{"formula": "otherwise H-terminated Si(001)-(2×1)", "case": "reaction SiH3Cl(g) → SiH3* + Cl* (dissociative adsorption) at neighbouring atoms of two dimers in one row (bare Si and bare Si), periodic surface cell, 2.36 nm²", "xc": "RPBE//r²SCAN+rVV10", "remark": "not checked against measurements", "adsorption energy before reaction (negative if bound) [eV]": 0.23, "product energy referenced to the separated reactants [eV]": -2.03}
{"formula": "trimethylsilylated amorphous SiO2 (2.1 OSi(CH3)3 nm⁻², 2.1 OH nm⁻²)", "case": "etch step (*O)3Si(OH) + HCl(g) → (*O)2SiCl(OH) + *OH (HCl breaking the Si-O back bond), at the silicon atom originally bound to oxygen at 1.61, 1.61, 1.62 and 1.65 Å, with the 1.65 Å bond being cleaved, 1.45 nm² slab model", "xc": "HSE06-D3(BJ)//r²SCAN+rVV10 with a CCSD(T) cluster correction", "remark": "not checked against measurements; one patch of a glass that a learned potential made; one site of one small amorphous model; the reference surface relaxed to a lower form", "reactant adsorption energy (negative if bound) [eV]": -0.31, "relative energy of the product (separated reactants = 0) [eV]": 1.64}
{"formula": "hydroxylated β-Ga2O3(010) surface (5.8 terminal OH nm⁻², 5.8 bridging OH nm⁻²)", "case": "reaction O-H* + InCl3 → O-InCl2* + HCl (first ligand exchange), periodic surface cell, 1.37 nm²", "xc": "ωB97M-V//r²SCAN+rVV10", "remark": "not checked against measurements", "adsorption energy before reaction (negative if bound) [eV]": -2.25, "reaction energy ΔE, separated reactants → separated products [eV]": 0.08, "reaction energy ΔE, separated reactants → separated products, at the most favorable site found [eV]": -1.59}
{"formula": "amorphous AlOF", "case": "ligand transfer F* + TiCl4 → Cl* + TiFCl3, which hands Cl to a top Al atom (originally bonded to 4 F and 2 O), 1.39 nm² cell", "xc": "HSE06-D3(BJ)//r²SCAN+rVV10", "remark": "not checked against measurements; one site of one small amorphous model; the starting site has a lower form", "adsorption energy before reaction (negative if bound) [eV]": -1.65, "ΔE_rxn (separated reactants → adsorbed products, before desorption) [eV]": -0.65, "energy change of reaction at infinite separation of reactants and products, using the lowest-energy form of the surface found [eV]": 0.05}
{"formula": "clean Si(001)-(2×1) surface", "case": "reaction SiH4(g) → SiH3* + H* (dissociative adsorption; SiH3 goes to the As atom and H to the Si atom) at the two atoms of one dimer (bare Si and bare As), periodic surface cell, 2.36 nm²", "xc": "r²SCAN+rVV10", "remark": "not checked against measurements", "adsorption energy before reaction (negative if bound) [eV]": -0.06, "product energy referenced to the separated reactants [eV]": -1.26}
{"formula": "OH-covered amorphous InGaZnO4 (6.9 nm⁻²)", "case": "etch step *Ga + *OH + HBr(g) → *Ga-Br + H2O(g) (HBr turning OH into H2O, with its Br going to Ga), 1.16 nm^2 surface supercell", "xc": "HSE06-D3(BJ)//r²SCAN+rVV10", "remark": "not checked against measurements; one patch of a glass that a learned potential made; the surface is metastable, as it has a lower form", "adsorption energy before reaction (negative if bound) [eV]": -0.50, "overall reaction energy, separated reactants to separated products [eV]": -1.04, "ΔE_rxn (separated reactants → adsorbed products, before desorption) [eV]": -1.71, "E_des of the gaseous product [eV]": 0.67}
{"formula": "(2×1)-reconstructed Ge(100) carrying one Cl on every dimer atom", "case": "etch step Cl2(g) → Cl (held as an anion, near the surface but with no covalent bond to it) + Cl (on the site's own Ge and its neighbour Ge), with the surface's Ge-Ge parted (the first reaction of Cl2 near the Ge-Ge back bond of (*Ge)2(*GeCl)GeCl), 1.28 nm^2 surface supercell", "xc": "HSE06-D3(BJ)//r²SCAN+rVV10", "remark": "not checked against measurements", "adsorption energy before reaction (negative if bound) [eV]": -0.20, "energy of reaction, separated reactants to product [eV]": 0.08}
{"formula": "otherwise H-terminated Ge(001)-(2×1)", "case": "reaction B2H6(g) → BH3* + BH3(g) (dissociative adsorption; one BH3 stays on the Ge atom) at the two atoms of one dimer (bare Ge and bare Si), periodic surface cell, 2.56 nm²", "xc": "HSE06-D3(BJ)//r²SCAN+rVV10", "remark": "not checked against measurements", "adsorption energy before reaction (negative if bound) [eV]": -0.36, "reaction energy ΔE, separated reactants → separated products [eV]": 0.28}
{"formula": "bare (0001) face of alpha-phase Al2O3", "case": "ligand transfer O* + MoF6 → O-MoF5* + F*, which hands F to a top Al atom (originally bonded to 3 O), 1.37 nm^2 surface supercell", "xc": "ωB97M-V//r²SCAN+rVV10", "remark": "not checked against measurements", "adsorption energy before reaction (negative if bound) [eV]": -2.29}
{"formula": "β-Si3N4(0001) terminated with 6.0 NH2/nm² and 6.0 NH/nm²", "case": "etch step (*N)2(*NH)Si(NH2) + SF4(g) → (*N)2(*NH)SiF + SF3(NH2)(g) (SF4 replacing NH2), 1.50 nm^2 surface supercell", "xc": "ωB97M-V//r²SCAN+rVV10", "remark": "not checked against measurements", "adsorption energy before reaction (negative if bound) [eV]": -0.46, "overall reaction energy, separated reactants to separated products [eV]": -1.44, "ΔE_rxn (separated reactants → adsorbed products, before desorption) [eV]": -2.15, "E_des of the gaseous product [eV]": 0.70}
{"formula": "hydroxylated ZrO2 (monoclinic) (-111), 4.5 bridging OH/nm^2", "case": "reaction O-H* + Ti(NMe2)4 → O-Ti(NMe2)3* + HNMe2 (first ligand exchange), periodic surface cell, 1.33 nm²", "xc": "r²SCAN+rVV10", "remark": "not checked against measurements", "adsorption energy before reaction (negative if bound) [eV]": -1.74, "reaction energy ΔE, separated reactants → separated products [eV]": -1.61, "reaction energy ΔE, separated reactants → separated products, at the most favorable site found [eV]": -2.95, "ΔE_rxn from the separated reactants to the adsorbed products, prior to desorption [eV]": -1.78, "product desorption energy [eV]": 0.17}
{"formula": "clean Re(0001)", "case": "reaction MoCl5 → MoCl4* + Cl* (dissociative adsorption), periodic surface cell, 1.05 nm²", "xc": "RPBE//r²SCAN+rVV10", "remark": "not checked against measurements", "adsorption energy before reaction (negative if bound) [eV]": -2.83, "product energy referenced to the separated reactants [eV]": -2.79, "energy of reaction from isolated reactants to product, at the best site identified [eV]": -3.39}
{"formula": "otherwise H-covered 4H-SiC(000-1) with bilayer steps", "case": "reaction SiHCl(g) → SiHCl* (addition to dangling bonds; the Si atom bridges the two sites) at two neighbouring atoms of a step's edge (bare Si and bare Si), 2.62 nm² cell", "xc": "r²SCAN+rVV10", "remark": "not checked against measurements; a structure isn't fully relaxed; its electronic state is in doubt; one of the step's bonds has already formed", "adsorption energy before reaction (negative if bound) [eV]": -3.34}
{"formula": "AlN(10-10) passivated with NH2 on Al and H on N, one on each top-layer atom", "case": "reaction N-H* + AlMe2Cl → N-AlMeCl* + CH4 (first ligand exchange), periodic surface cell, 0.93 nm²", "xc": "RPBE//r²SCAN+rVV10", "remark": "not checked against measurements", "adsorption energy before reaction (negative if bound) [eV]": -0.53, "reaction energy ΔE, separated reactants → separated products [eV]": -1.80, "reaction energy ΔE, separated reactants → separated products, at the most favorable site found [eV]": -1.65, "ΔE_rxn from the separated reactants to the adsorbed products, prior to desorption [eV]": -1.74, "product desorption energy [eV]": -0.07}
{"formula": "fluorinated monoclinic HfO2(-111), with 18.3 F per nm²", "case": "ligand transfer F* + AlCl3 → Cl* + AlFCl2, which hands Cl to a top Hf atom (originally bonded to 5 F and 3 O), 1.31 nm² cell", "xc": "r²SCAN+rVV10", "remark": "not checked against measurements; the starting site has a lower form; the surface is metastable, as it has a lower form", "adsorption energy before reaction (negative if bound) [eV]": -1.42}
{"formula": "clean Si(001)-2×1 with one P atom just underneath the site", "case": "reaction SiH4(g) → SiH3* + H* (dissociative adsorption) at the two atoms of one dimer (bare Si and bare Si), periodic surface cell, 2.36 nm²", "xc": "r²SCAN+rVV10", "remark": "not checked against measurements", "adsorption energy before reaction (negative if bound) [eV]": -0.37, "product energy referenced to the separated reactants [eV]": -2.34}